With r2SCAN meta-GGA, we obtain for orthorhombic Sc₄C₂Se (Cmcm) a bulk modulus of 116 GPa.
With r2SCAN+rVV10, we obtain for monoclinic FeSb₃O₇ (P2₁) a bulk modulus of 92 GPa.
Calculations on tetragonal Ir₂Nb₂Ca (I4/mmm) with r2SCAN meta-GGA yield a bulk modulus of 157 GPa.
Calculations on TiCoRuAl (F-43m) with r2SCAN meta-GGA yield a bulk modulus of 216 GPa.
With r2SCAN+rVV10, we obtain for hexagonal SnNiSc (P-62m) a bulk modulus of 119 GPa.
With r2SCAN+rVV10, we obtain for monoclinic AlCsSe₂ (C2/c) a bulk modulus of 17 GPa.
Calculations on rhombohedral ordered ErTe₀.₅S₀.₅ (R3m) with r2SCAN+rVV10 yield a bulk modulus of 89 GPa.
Calculations on CrZr15O32 (P1) with r2SCAN meta-GGA yield a bulk modulus of 224 GPa.
With r2SCAN meta-GGA, we obtain for NiPd4 (I4/mmm) a bulk modulus of 184 GPa.
Calculations on ErPd2Si2 (I4/mmm) with r2SCAN meta-GGA yield a bulk modulus of 146 GPa.
With r2SCAN meta-GGA, we obtain for orthorhombic NiThSi₂ (Cmcm) a bulk modulus of 143 GPa.
Calculations on monoclinic Pt₂Ca₆N (P2₁/c) with r2SCAN meta-GGA yield a bulk modulus of 42 GPa.
With r2SCAN meta-GGA, we obtain for monoclinic NbTi₅C₃ (C2/m) a bulk modulus of 154 GPa.
Calculations on orthorhombic SnAuAg₆ (Pmm2) with r2SCAN+rVV10 yield a bulk modulus of 110 GPa.
With r2SCAN meta-GGA, we obtain for orthorhombic Pr₆SiN₄ (Cmcm) a bulk modulus of 98 GPa.
Calculations on orthorhombic Ga₇In₈NiSb₁₆ (Fmm2) with r2SCAN+rVV10 yield a bulk modulus of 50 GPa.